According to RPBE ΔSCF on r²SCAN+rVV10 geometries, a C atom (in C6H7; bonded to H and 2 C, and to Si of the surface) of reacted Pt(MeCp)Me3 (split into C2H6Pt (on Ni and Si), C6H7 (on Ni and Si) and CH3 (on Si)) on clean NiSi(010) surface (indexed in Pnma with b as the shortest axis) (coverage 0.89 per nm²) (remark: not checked against measurements; the thin slab distorts; the surface is metastable, as it has a lower form; other products may be lower) has a core-level C 1s binding-energy shift (relative to C bonded to H, 2 C and Pt in gaseous Pt(MeCp)Me3, a mean over 2 such atoms, after adding the adsorbate-free surface's work function) of -1.37 eV.

At the r²SCAN ΔSCF on r²SCAN+rVV10 geometries level, a C atom (bonded to 3 H and Al; C-Al 1.99 Å) of intact adsorbed AlMe2Cl on hydroxylated monoclinic ZrO2(-111), with 4.5 bridging OH per nm² (coverage 0.75 per nm²) (remark: not checked against measurements; partly dissociated, with a bond stretched by over 18%; a bond of the surface opens) shows a core-level C 1s binding-energy shift (relative to C bonded to 3 H and Al in gaseous AlMe2Cl) of -1.89 eV, an initial-state part of the C 1s shift (relative to C bonded to 3 H and Al in gaseous AlMe2Cl) of -0.55 eV and a final-state (screening) part of the C 1s shift (relative to C bonded to 3 H and Al in gaseous AlMe2Cl) of -1.34 eV.

At the HSE06 ΔSCF on r²SCAN+rVV10 geometries level, a C atom (bonded to 3 H and N; C-N 1.47 Å; one of 2 alike) of intact adsorbed Sn(NMe2)4 on F-terminated Si(100)-(2×1) (one F per dimer atom) (coverage 0.85 per nm²) (remark: not checked against measurements; at best metastable, as a reacted form is lower) shows a core-level C 1s binding-energy shift (relative to C bonded to 3 H and N in gaseous Sn(NMe2)4) of 0.79 eV.

According to RPBE ΔSCF on r²SCAN+rVV10 geometries, a C atom (in C8H10O2Ru; bonded to 2 H, C and Ru; one of 2 alike) of the adsorbed product of the step Ru(dmbd)(CO)3 → Ru(dmbd)(CO)2* + CO* (dmbd = 2,3-dimethylbutadiene) on clean Ta(110) (coverage 0.81 per nm²) (remark: not checked against measurements; the product may have lower forms) has a core-level C 1s binding-energy shift (relative to C bonded to 2 H, C and Ru in gaseous Ru(dmbd)(CO)3, after adding the adsorbate-free surface's work function) of -1.67 eV.

According to RPBE ΔSCF on r²SCAN+rVV10 geometries, a C atom (bonded to 3 H and N) of intact adsorbed HNEtMe on bare Ir(111) (coverage 0.98 per nm²) (remark: not checked against measurements) has a core-level C 1s binding-energy shift (relative to C bonded to 3 H and N in gaseous HNEtMe, after adding the adsorbate-free surface's work function) of -0.51 eV.

According to r²SCAN ΔSCF on r²SCAN+rVV10 geometries, a C atom (in CH3Ga; bonded to 3 H and Ga) of the adsorbed product of the step O-H* + O-GaMe2* → (O)2GaMe* + CH4 (earlier: GaMe3 binds at O-H and loses Me as CH4) on hydroxylated α-Al2O3(0001) termination with 15.3 μ-OH/nm² (coverage 0.73 per nm²) (remark: not checked against measurements; the product may have lower forms) has a core-level C 1s binding-energy shift (relative to C bonded to 3 H and Ga in gaseous GaMe3) of -1.09 eV, an initial-state part of the C 1s shift (relative to C bonded to 3 H and Ga in gaseous GaMe3) of -0.32 eV and a final-state (screening) part of the C 1s shift (relative to C bonded to 3 H and Ga in gaseous GaMe3) of -0.77 eV.

At the HSE06 ΔSCF on r²SCAN+rVV10 geometries level, a C atom (bonded to 3 H and Ga; C-Ga 1.99 Å) of intact adsorbed GaMe3 on amorphous HfO2 with 6.7 F atoms/nm² (coverage 0.84 per nm²) (remark: not checked against measurements; one small patch, and a learned potential made the glass; the surface is metastable, as it has a lower form) shows a core-level C 1s binding-energy shift (relative to C bonded to 3 H and Ga in gaseous GaMe3) of -0.38 eV.

According to HSE06 ΔSCF on r²SCAN+rVV10 geometries, a C atom (in C6H18ClGaSbSi2; bonded to 3 H and Si; one of 6 alike) of the adsorbed product of the step O-GaCl2* + Sb(SiMe3)3 → O-GaCl(Sb(SiMe3)2)* + SiMe3Cl (earlier: GaCl3 monomer binds at O-H and loses Cl as HCl) on α-cristobalite SiO2(101) surface with 4.9 single silanol groups per nm² (coverage 0.61 per nm²) (remark: not checked against measurements; the product may have lower forms; less sure, as electrons probably drifted into a level that the hole pulls down) has a core-level C 1s binding-energy shift (relative to C bonded to 3 H and Si in gaseous Sb(SiMe3)3) of 0.08 eV.

According to PBEsol ΔSCF on r²SCAN+rVV10 geometries, a C atom (bonded to 2 H, O and C; one of 3 alike) of intact adsorbed (3-aminopropyl)triethoxysilane on O-precovered Ru(0001) (0.25 ML, hcp sites, 2×2) (coverage 0.57 per nm²) (remark: not checked against measurements; the hole is probably overscreened in this small cell) has a core-level C 1s binding-energy shift (relative to C bonded to 2 H, O and C in gaseous APTES, after adding the adsorbate-free surface's work function) of 0.57 eV.

At the PBEsol ΔSCF on r²SCAN+rVV10 geometries level, a C atom (in CH3Al; bonded to 3 H and Al) of the adsorbed product of the step O-H* + O-AlMe2* → (O)2AlMe* + CH4 (earlier: AlMe3 monomer binds at O-H and loses Me as CH4) on hydroxylated hexagonal La2O3(0001), with 10.0 OH per nm² (coverage 0.83 per nm²) (remark: not checked against measurements; one of several forms of this termination; the surface is metastable, as it has a lower form; the product may have lower forms; a little less sure, as it converged slowly) shows a core-level C 1s binding-energy shift (relative to C bonded to 3 H and Al in gaseous AlMe3) of -2.20 eV.

According to r²SCAN ΔSCF on r²SCAN+rVV10 geometries, a C atom (bonded to 3 H and Si; one of 3 alike) of intact adsorbed SiMe3(OMe) on clean Mo(110) (coverage 0.89 per nm²) (remark: not checked against measurements; the hole is probably overscreened in this small cell; a charge-transfer final state, so the main line may lie higher) has a core-level C 1s binding-energy shift (relative to C bonded to 3 H and Si in gaseous SiMe3(OMe), after adding the adsorbate-free surface's work function) of 0.24 eV.

At the HSE06 ΔSCF on r²SCAN+rVV10 geometries level, a C atom (in C2H5; bonded to 3 H and C) of reacted C2H6 (split into C2H5 (on Si) and H (on N)) on beta-Si3N4 (0001) (clean surface) (coverage 0.67 per nm²) (remark: not checked against measurements; the surface is metastable, as it has a lower form; other products may be lower) shows a core-level C 1s binding-energy shift (relative to C bonded to 3 H and C in gaseous C2H6) of -0.83 eV.